Simulation summary

At the rev-vdW-DF2 level, the saddle point for C diffusing into stepped Rh(211) (1.4 C atoms/nm², between its most stable site up to 2.15 Å deep and that 2.15 to 4.3 Å deep) shows a perpendicular height of carbon measured from the outermost atoms of the clean surface of -2.97 Å, a shortest C–Rh distance of 1.83 Å and a Bader effective charge of C of -0.38 e.